Calculated properties

When Cr1 N6 Ti4 W1 in C2/m, monoclinic is calculated with LDA (remark: doubtful: it includes the strain energy of another functional's geometry), the energy of mixing ΔE_mix (reference states: Ti₂CrN₃ and Ti₂WN₃, both in space group Immm) is 3.054 meV atom⁻¹.